Simulation summary

Within GGA-PBEsol, Hf2GaN in R3m, no. 160 (at 10 GPa) is found to have an electronic density of states near the Fermi level (within about 0.2 eV) of 0.330 states/eV per atom, a mean Fermi velocity ⟨vF⟩ of 5.235 10⁵ m/s, a polarization-averaged intraband plasma energy of 4.332 eV, a free-carrier plasma energy in the ab plane of 4.713 eV, a Drude plasma energy ħω_p along the c axis of 3.446 eV and a ρ0λ averaged over transport directions of 15.33 10⁻¹⁶ Ω m².

Within r²SCAN, Pd5Ge in R32, no. 155 (on the lattice of Pd5Sn) is found to have an electronic density of states near the Fermi level (within about 0.2 eV) of 0.765 states/eV per atom.

ordered Sn0.5Ge0.25Si0.25 in Pmm2, no. 25 was studied in GGA-PBEsol, where its electronic density of states near the Fermi level (within about 0.2 eV) equals 0.070 states/eV per atom, its G_VRH equals 31.39 GPa, its Young's modulus (Voigt–Reuss–Hill average) equals 79.27 GPa, its VRH Poisson's ratio equals 0.263, its calculated Vickers hardness (empirical relation) equals 4.740 GPa and its polycrystalline longitudinal elastic wave velocity vl equals 4.384 km/s.

HfTi3C2N2 in I4/mmm was studied in vdW-DF, where its electronic density of states near the Fermi level (within about 0.2 eV) equals 0.351 states/eV per atom.

FeCd2Ag in P4/mmm, no. 123 (+3% biaxial strain in the (001) plane, other dimensions held) was studied in r²SCAN, where its electronic density of states near the Fermi level (within about 0.2 eV) equals 0.492 states/eV per atom, its mean Fermi velocity ⟨vF⟩ equals 6.183 10⁵ m/s, its near-EF spin polarization equals -41.18 %, its highest spin magnetic moment among all atomic sites equals 3.116 μ_B, its strain energy equals 16.66 meV/atom and its ⟨σ∥⟩ (tension positive) equals 5.019 GPa.

Within LDA, TiCu2Al in P2/m is found to have an electronic density of states near the Fermi level (within about 0.2 eV) of 0.901 states/eV per atom and a mean Fermi velocity ⟨vF⟩ of 2.986 10⁵ m/s.

PtCoNi2Si2 in P4mm (on the lattice of PtPdNi2Si2) was studied in SCAN, where its electronic density of states near the Fermi level (within about 0.2 eV) equals 0.191 states/eV per atom, its near-EF spin polarization equals -8.27 % and its highest spin magnetic moment among all atomic sites equals 1.233 μ_B.

Within optB88-vdW, ScCu2 in P6/mmm, no. 191 is found to have an electronic density of states near the Fermi level (within about 0.2 eV) of 0.695 states/eV per atom and a mean Fermi velocity ⟨vF⟩ of 4.344 10⁵ m/s.

Hf5BN4 in I4/m, no. 87 was studied in GGA-PBEsol, where its electronic density of states near the Fermi level (within about 0.2 eV) equals 0.253 states/eV per atom, its G_VRH equals 181.9 GPa, its Young's modulus (Voigt–Reuss–Hill average) equals 442.2 GPa, its elastic stiffness coefficient c11 equals 531.5 GPa, its elastic stiffness coefficient c12 equals 134.5 GPa and its elastic stiffness coefficient c13 equals 104.5 GPa.

Within LDA, HfTe in P63mc, no. 186 (remark: doubtful: the k-mesh, or the interpolation on it, may be too coarse) is found to have an electronic density of states near the Fermi level (within about 0.2 eV) of 0.622 states/eV per atom and a mean Fermi velocity ⟨vF⟩ of 1.677 10⁵ m/s.

Within LDA, Mg2TiGeSe6 in R3, no. 146 is found to have an electronic density of states near the Fermi level (within about 0.2 eV) of 0.158 states/eV per atom.

Within BEEF-vdW, Lu2PtAl in Amm2, no. 38 is found to have an electronic density of states near the Fermi level (within about 0.2 eV) of 0.860 states/eV per atom and a mean Fermi velocity ⟨vF⟩ of 2.989 10⁵ m/s.

Within HSE06+D3(BJ), PtTe in R-3m, no. 166 (+2.4% uniaxial strain along [1-100], other dimensions held) is found to have an electronic density of states near the Fermi level (within about 0.2 eV) of 0.373 states/eV per atom, a mean Fermi velocity ⟨vF⟩ of 9.855 10⁵ m/s, a strain energy of 5.693 meV/atom and a uniaxial normal stress (compression negative) of 3.499 GPa.

Within LDA, YAuP in P-6m2, no. 187 is found to have an electronic density of states near the Fermi level (within about 0.2 eV) of 0.508 states/eV per atom and a mean Fermi velocity ⟨vF⟩ of 4.800 10⁵ m/s.

W2AuPd3 in Pmm2, no. 25 (+1.6% uniaxial strain along [001]) was studied in r²SCAN+D3(BJ)+SOC, where its electronic density of states near the Fermi level (within about 0.2 eV) equals 0.507 states/eV per atom, its strain energy equals 3.800 meV/atom and its uniaxial normal stress (compression negative) equals 4.931 GPa.

Within r²SCAN, Hf2W3Pt in R-3m, no. 166 is found to have an electronic density of states near the Fermi level (within about 0.2 eV) of 0.775 states/eV per atom.

Within TM, AgB in P-3m1 is found to have an electronic density of states near the Fermi level (within about 0.2 eV) of 0.342 states/eV per atom and a mean Fermi velocity ⟨vF⟩ of 8.054 10⁵ m/s.

Within r²SCAN, Y3AsS2 in P-3m1, no. 164 (on the lattice of Sc3AsS2) is found to have an electronic density of states near the Fermi level (within about 0.2 eV) of 0.302 states/eV per atom, a polarization-averaged intraband plasma energy of 5.537 eV, a free-carrier plasma energy in the ab plane of 5.759 eV, a Drude plasma energy ħω_p along the c axis of 5.064 eV, a ρ0λ averaged over transport directions of 14.21 10⁻¹⁶ Ω m² and an in-plane ρ0 × λ (⊥ c) of 13.01 10⁻¹⁶ Ω m².

HfTiMnAu in P4mm, no. 99 was studied in WC, where its electronic density of states near the Fermi level (within about 0.2 eV) equals 0.824 states/eV per atom and its mean Fermi velocity ⟨vF⟩ equals 3.321 10⁵ m/s.

Within OFR2, Nb3Au in Pm-3n is found to have an electronic density of states near the Fermi level (within about 0.2 eV) of 1.421 states/eV per atom.

BaIrNiCu in R3m, no. 160 (+1.6% biaxial strain in the (0001) plane) was studied in r²SCAN+rVV10, where its electronic density of states near the Fermi level (within about 0.2 eV) equals 0.558 states/eV per atom, its mean Fermi velocity ⟨vF⟩ equals 2.887 10⁵ m/s, its strain energy equals 9.782 meV/atom and its ⟨σ∥⟩ (tension positive) equals 4.612 GPa.

Within optB88-vdW+U, CaCuO2 in P4/mmm is found to have an electronic density of states near the Fermi level (within about 0.2 eV) of 0.173 states/eV per atom and a mean Fermi velocity ⟨vF⟩ of 6.851 10⁵ m/s.

Within HSE, TaNi2 in P6/mmm is found to have an electronic density of states near the Fermi level (within about 0.2 eV) of 0.688 states/eV per atom and a mean Fermi velocity ⟨vF⟩ of 6.865 10⁵ m/s.

Sn2C in Fm-3m, no. 225 was studied in PBEsol+SOC, where its electronic density of states near the Fermi level (within about 0.2 eV) equals 0.276 states/eV per atom and its mean Fermi velocity ⟨vF⟩ equals 7.061 10⁵ m/s.